Computed values

Calculations on L1₁-ordered PtCu with r2SCAN yield a shear modulus of 82 GPa and a Young's modulus of 218 GPa.

With PBEsol, we obtain for W3MoN6 in P63/mcm (rich: N) a surface energy of the lowest termination of the easiest face at the N-rich limit of 2.20 J/m².

Calculations on CuNiMnO4 in P4122 with r2SCAN+U yield a magnetic moment of 0.6 μB per atom.

Calculations on IrCu3H6 in Im-3m with r2SCAN+rVV10 yield a density of 5.71 g/cm³ and a cohesive energy of 3.29 eV/atom.

Calculations on a (21-31)-oriented YNi2Zn3 surface in P6/mmm (no spin) with PBEsol yield a surface energy of 1.6 J/m².

With r2SCAN, we obtain for a (10-1)-oriented surface of two-layer pseudowollastonite (calcium metasilicate) a surface energy of 0.8 J/m².

Calculations on a (3-1-21)-oriented Lu6Pt7Cu surface in R-3 with r2SCAN yield a work function of 3.8 eV.

Calculations on CdHSF in P63mc with r2SCAN+rVV10 yield a magnetic moment of 0.0 μB per atom.

With r2SCAN, we obtain for a (001)-oriented RuAuAl2 surface in P4/mmm a work function of 5.0 eV.

Calculations on a (10-11)-oriented SrPt3Al2 surface in P6/mmm with r2SCAN yield a surface energy of 1.5 J/m².

Calculations on BaY2Pd3 in Cmcm with r2SCAN yield a surface energy of the lowest termination of the easiest face of 0.20 J/m² and a work function of the lowest termination of the easiest face of 1.87 eV.

Calculations on a (001)-oriented PrRhSi surface in P4/nmm with r2SCAN yield a surface energy of 0.5 J/m².